Calculated properties

| compound | case | theory | remark | result |
|---|---|---|---|---|
| an adlayer of Cp on Al/Cu-terminated θ-CuAl2(101) | 1.88 nm² cell | r2SCAN+rVV10//rev-vdW-DF2 | not checked against measurements; lies above a mixture of thinner and denser layers in rev-vdW-DF2 | average formation energy per adsorbate at a coverage of 2.7 nm⁻², relative to gas-phase CH4 and H2 5.98 eV |
| C2H5 adlayer on the Al-terminated NiAl(100) surface | lateral cell area: 1.0 nm² | optB88-vdW//rev-vdW-DF2 | not checked against measurements; a forced packing, past saturation | average formation energy per adsorbate at a coverage of 10.0 nm⁻², relative to gas-phase CH4 and H2 1.36 eV; average formation energy per adsorbate at a coverage of 12.1 nm⁻², relative to gas-phase CH4 and H2 2.31 eV |
| SiH on Ti5Si3(0001) with mixed Si/Ti termination | lateral cell area: 1.44 nm² | optB88-vdW//rev-vdW-DF2 | not checked against measurements; the program warned about an electronic state | average formation energy per adsorbate at a coverage of 0.7 nm⁻², relative to gas-phase SiH4 and H2 -0.80 eV; average formation energy per adsorbate at a coverage of 4.2 nm⁻², relative to gas-phase SiH4 and H2 -0.69 eV; average formation energy per adsorbate at a coverage of 13.9 nm⁻², relative to gas-phase SiH4 and H2 -0.28 eV |
| an adlayer of ZrCp on Al-terminated D023-ZrAl3(110) | 2.45 nm² cell | r2SCAN+rVV10//rev-vdW-DF2 | not checked against measurements; at best metastable in rev-vdW-DF2; a forced packing, past saturation | average formation energy per adsorbate at a coverage of 4.5 nm⁻², relative to bulk Zr and gas-phase CH4 and H2 4.86 eV |
| adlayer of Me-amd on Al/Cu-terminated η2-CuAl(001) (axes b < c < a) | 1.48 nm² cell, Me-amd: N,N'-dimethylacetamidinate | r2SCAN+rVV10//rev-vdW-DF2 | not checked against measurements | E_f/adsorbate (mean) at 0.7 per nm², gas references CH4, NH3 and H2 2.58 eV; E_f/adsorbate (mean) at 1.4 per nm², gas references CH4, NH3 and H2 2.63 eV; E_f/adsorbate (mean) at 2.0 per nm², gas references CH4, NH3 and H2 2.71 eV; E_f/adsorbate (mean) at 2.7 per nm², gas references CH4, NH3 and H2 2.77 eV; E_f/adsorbate (mean) at 3.4 per nm², gas references CH4, NH3 and H2 3.07 eV |
| OH adlayer on the Al-terminated Ni2Al3(10-11) surface | lateral cell area: 1.21 nm² | rev-vdW-DF2 | not checked against measurements; the surface itself rearranges; at best metastable in rev-vdW-DF2 | average formation energy per adsorbate at a coverage of 14.1 nm⁻², relative to gas-phase H2O and H2 -1.54 eV; average formation energy per adsorbate at a coverage of 14.9 nm⁻², relative to gas-phase H2O and H2 -1.50 eV; average formation energy per adsorbate at a coverage of 16.5 nm⁻², relative to gas-phase H2O and H2 -1.41 eV; average formation energy per adsorbate at a coverage of 17.4 nm⁻², relative to gas-phase H2O and H2 -1.33 eV |
| an adlayer of atomic F on Al/Ru-terminated RuAl(110) | 1.01 nm² cell | rev-vdW-DF2 | not checked against measurements; at best metastable in rev-vdW-DF2 | adsorbate formation energy averaged over the layer, 11.8 nm⁻², with the chemical potential set by F2(g) -3.50 eV |
| NH* on Ir(100) | lateral cell area: 1.19 nm² | rev-vdW-DF2 | - | average formation energy per adsorbate at a coverage of 13.4 nm⁻², relative to gas-phase NH3 and H2 0.44 eV |
| CN* on Rh(100) | lateral cell area: 1.16 nm² | r2SCAN+rVV10//rev-vdW-DF2 | - | E_f/adsorbate (mean) at 13.8 per nm², gas references CH4, NH3 and H2 3.35 eV |